Simulation summary

| Formula | Symmetry | Case | Theory | Remark | Result |
|---|---|---|---|---|---|
| HfSn3S4Se4 | No. 1 | Br at the S position (Br_S) (site 1 of 3), 1 in 12 | SCAN+rVV10 | doubtful: it includes the strain energy of another functional's geometry | substitution energy -0.52 eV |
| Ti4SiC2S | P-6m2 | (11-20) surface, 7.7 Å film | r2SCAN | - | density of states within about 0.2 eV of the Fermi level 0.511 states/eV per atom |
| Zr5Te6 | P-3m1 | La substituting for Zr (site 1 of 4), 1 in 15 | SOGGA11 | - | density of states within about 0.4 eV of the Fermi level 0.664 states/eV per atom |
| CoPtNi4 | No. 65 | - | PBEsol | - | bulk modulus 236 GPa |
| δ′-dititanium nitride (101) | - | 7.4 Å film | HSE06 | - | work function 2.70 eV |
| RuRh2 | P-3m1 | neutral Ru vacancy, 27-atom cell | r2SCAN | - | mean outward shift of the defect site's first shell of neighbours -0.006 Å; largest shift of a host atom 0.066 Å |
| Fr5AuBr4 (100) | No. 139 | 7.8 Å film | HSE06 | - | mean distance to the nearest neighbour 3.681 Å; distance between the film's outermost nuclei 5.222 Å; shortest distance between two atoms 3.665 Å |
| Ru2Co | P-6m2 | (11-20) surface, 4.0 Å film | HSE06 | - | net moment 1.20 μB per atom |
| Ca3Mg3In2 (10-10) | No. 189 | 20.8 Å film | PET-OMat-S (machine-learned potential) | - | surface energy 0.74 J/m² |
| In3Se4 | No. 166 | Co at the In position (Co_In) (3-fold site), 1 in 12 | PBEsol+DMFT | - | largest lasting moment of a d shell in the paramagnet 1.948 μB; largest instantaneous moment of a d shell 2.067 μB |
| Ta5Cu4Ge4 | No. 2 | Nb at the Ta position (Nb_Ta) (11-fold site), 1 in 10 | r²SCAN-L | doubtful: it includes the strain energy of another functional's geometry | substitution energy -0.35 eV |
| columbium | No. 227 | - | HISS | - | density of states within about 0.4 eV of the Fermi level 0.794 states/eV per atom |
| In2S2Se | - | ultrathin sheet | PBEsol+D3 | - | electron affinity 5.80 eV |
| MgAg2GeS4 (100) | No. 82 | 11.3 Å film | r2SCAN | - | ionization potential 6.30 eV |
| Hf3Ti2S4Se6 | No. 8 | ultrathin sheet, 2 layers | r²SCAN+D3(BJ) | - | cleavage energy 0.38 J/m² |
| AlSCl | No. 156 | ultrathin sheet, 3 layers | rev-vdW-DF2 | - | computed band gap 0.74 eV |
| BaIr2As2 (100) | No. 139 | 8.1 Å film | BEEF-vdW | - | work function 3.74 eV |
| InMnF3 (100) | No. 40 | 6.1 Å film | PBEsol | not the ground state | net moment 1.00 μB per atom |
| HPbOI | - | P at the O position (P_O) in a sheet, 16.7% P | HSE06 | doubtful | computed widest gap near the Fermi level 1.487 eV; net spin moment of the cell 1 μB |
| V5Se4 | No. 87 | Pb at the vanadium position (Pb_V) (7-fold site), 1 in 15 | PBEsol | - | mean distance from the doped site to its 7 nearest neighbours 3.064 Å; change in volume per atom 28.88 % |
| HfZrCoAs (001) | No. 11 | 14.0 Å film | r2SCAN | - | density of states within about 0.2 eV of the Fermi level 0.788 states/eV per atom |
| Nb2Co2GaSb (110) | No. 122 | 6.1 Å film | HLE16 | - | work function 4.40 eV |
| Mg4Pt2Ga3 | - | film, in (100) orientation,, about 14 Å thick (on the ordered crystal's own axes), with Li for the outermost Mg | SCAN+rVV10 | - | density of states within about 0.2 eV of the Fermi level 0.371 states/eV per atom |
| ordered Si0.5Sn0.5 (001) | No. 95 | 5.9 Å film, hydrogen-capped | LAK | - | electron affinity 3.09 eV |
| ordered W0.5Mo0.5O3 | No. 6 | - | LDA | doubtful: it includes the strain energy of another functional's geometry | energy of formation -2.35 eV per atom |
| CdZn4O5 | I-4 | (100) surface, 7.3 Å film | r²SCAN+D4 | - | electron affinity 4.86 eV |
| ScCuO2 | - | (11-20) film, about 10 Å thick, with In for the outermost Sc | optPBE-vdW | - | ionization potential 4.73 eV |
| Cu3SbTe4 | No. 121 | neutral Cu on the Sb site (Cu_Sb), 40-atom cell, from the pure elements | PBEsol | - | defect formation energy 0.21 eV |
| Cu3AsS4 | No. 215 | neutral interstitial K atom (K_i), 32-atom cell | LDA | - | density of states within about 0.4 eV of the Fermi level 0.387 states/eV per atom |
| AgMnBr3 | C2/m | (010) surface, 12.2 Å film | PBEsol+DMFT | - | largest lasting moment of a d shell in the paramagnet 4.880 μB; largest instantaneous moment of a d shell 4.891 μB |
| Ag3PSe4 | No. 31 | Sb at the Ag position (Sb_Ag) (site 1 of 2), 1 in 12 | DD-RSH-CAM | - | computed widest gap near the Fermi level 1.736 eV; computed gap between filled and empty levels 1.736 eV |
| Sc3NiGa3Si2 | P31m | neutral Sc vacancy, 27-atom cell | LDA | - | density of states within about 0.4 eV of the Fermi level 0.412 states/eV per atom |